Simulation summary

Task: estimate the MS2 result for TaNb₃Mo₃Al [R3].
Answer: calculated band gap 0.00 eV

Task: estimate the LDA result for Ru₂CoPt₄Al [P4/mmm] (remark: not the ground state).
Answer: density of states within about 0.2 eV of the Fermi level 1.208 states/eV per atom, spin polarisation near the Fermi level -20.17 % and largest spin moment on one atom 1.670 μB

Task: estimate the mBEEF result for Ba4Bi2Se [I4/mmm].
Answer: volume 47.7 Å³/atom

Task: estimate the MS-B86bl result for ZrPd₈ [I4/mmm].
Answer: density of states within about 0.2 eV of the Fermi level 0.930 states/eV per atom

Task: estimate the mBEEF result for Sr2Pt3AuGa4 [P-4m2] (+2% biaxial strain in the (001) plane, other dimensions held).
Answer: density of states within about 0.2 eV of the Fermi level 0.455 states/eV per atom

Task: estimate the PBEsol result for Nb5Mo4Co [P4/mmm].
Answer: density of states within about 0.2 eV of the Fermi level 0.780 states/eV per atom

Task: estimate the MACE-MPA-0 (machine-learned potential) result for Sn3Ge2Si [P3m1].
Answer: volume 28.7 Å³/atom

Q: What does CHGNet 0.3.0 (machine-learned potential) give for Ni?
A: The bulk modulus is 216 GPa.
In experiments on it, the bulk modulus is 186 GPa (isothermal).

Task: estimate the r2SCAN result for Hg₂GeSiAs₄ [Fmm2].
Answer: density of states within about 0.2 eV of the Fermi level 0.165 states/eV per atom

Q: What does rSCAN give for ordered Ba₀.₂₅Ca₀.₇₅O [Pm-3m]?
A: The volume is 16.2 Å³/atom.

Q: What does PBEsol give for MnFe3 [P63/mmc] (remark: doubtful)?
A: The transverse speed of sound in a polycrystal is 4.508 km/s and the elastic Debye temperature is 687.1 K.

Q: What does PBEsol+SOC give for Mn2NiAl3 [P4/mmm]?
A: The net moment is 0.70 μB/atom.

Task: estimate the r2SCAN result for NiGe2 [Cmce] (-1% biaxial strain in the (010) plane).
Answer: volume 14.6 Å³/atom

Task: estimate the HSE06 result for Ga₂Al₅P₄As₃ [R3m] (+1% biaxial strain in the (10-10) plane).
Answer: volume 21.7 Å³/atom

Task: estimate the r2SCAN+D3(BJ) result for C6I6 [P21/c] (-0.75% biaxial strain in the (001) plane).
Answer: mean electron mass 0.64 m_e

Q: What does OFR2 give for orthorhombic CuGeO₃ (+3% shear strain between [001] and [100])?
A: The net moment is 0.20 μB/atom.